Experimentally, unstrained FeSi (cubic, P213) has a band gap of 0.06 eV (approximate, below 100 K; gap closes at higher temperature). WC predicts that ε-FeSi [P213] (+0.5% biaxial strain in the (111) plane) (remark: doubtful: the gap is so narrow that the bands may be crossed or inverted) has a theoretical band-gap energy of 0.14 eV. MACE-MPA-0+D3(BJ) (machine-learned potential) gives tetragonal Ba₂O₆SnZr [P4/mmm] a polycrystalline shear modulus in the Voigt-Reuss-Hill approximation of 86.33 GPa, an aggregate Young's modulus Y (VRH) of 215.9 GPa, a c11 of 260.2 GPa, a c12 of 98.12 GPa, a c13 of 78.59 GPa and a c33 of 267.3 GPa. optB88-vdW gives tetragonal Fe₆NiPt [P4/mmm] ((001) biaxial strain, ε = -1%) a net magnetic moment μ of 2.09 Bohr magnetons per atom. PBE gives rhombohedral MnMo [R3̄m] (remark: not the ground state) a theoretical band-gap energy of 0.00 eV. Experimentally, PtSb2 (Pa-3) has a band gap of 0.11 eV (single crystal, thermal gap, from intrinsic region 120-300 K, resistivity vs temperature). RPBE predicts that pyrite-type platinum diantimonide has a theoretical band-gap energy of 0.00 eV. PBEsol predicts that orthorhombic AlCl₈Mg₂Tl [Cmmm] (at p = 0.5 GPa) has a cell length a of 8.148 Å, a cell length b of 8.720 Å, a cell length c of 8.033 Å, a mass per unit volume of 3.280 g/cc, an avg. NN distance rNN of 2.435 Å and a shortest center-to-vertex distance in the Cl coordination polyhedron of 2.289 Å. LDA gives PbWS2Se2 [P2/m] (-0.8% uniaxial strain along [001]) (remark: doubtful) a N(E) within ~0.2 eV of EF of 0.345 states/eV per atom. PBE predicts that NiMn [R-3m] (remark: doubtful) has a N(E) within ~0.2 eV of EF of 1.639 states/eV per atom and a mean Fermi speed of 2.807 10⁵ m/s. PBE+U gives Ag2NiSi2O6 [Fdd2] a net magnetic moment μ of 0.18 Bohr magnetons per atom. MACE-MPA-0 (machine-learned potential) predicts that Ta2NbCrV2C4 [Pm] (remark: without LO-TO splitting) has a maximum zone-center phonon frequency (no LO-TO splitting) of 680 cm^-1. PBE+D3(BJ) gives trigonal Mo₃ReS₅Se₃ [P3m1] ([11̄00] axis strained uniaxially by +3%) a N(E) within ~0.4 eV of EF of 0.238 states/eV per atom, a spin polarization P close to the Fermi level of 14.08 %, a highest spin magnetic moment among all atomic sites of 0.296 μ_B, a ΔE vs. the undeformed cell of 6.927 meV/atom and a σ_uniaxial (tensile > 0) of 3.983 GPa. SevenNet-l3i5 (machine-learned potential) gives monoclinic In₂N₇Sc₅ [C2/m] (remark: without LO-TO splitting) a maximum zone-center phonon frequency (no LO-TO splitting) of 619 cm^-1.